Computed values

- (001) SrTiO3/CaTiO3 perovskite SL, 1 and 3 cation planes in turn, stress-free: LDA (remark: not checked against measurements) total energy minus the combined energy of 0.25 SrTiO3 and 0.75 CaTiO3, each in the perovskite structure 40.5 meV per formula unit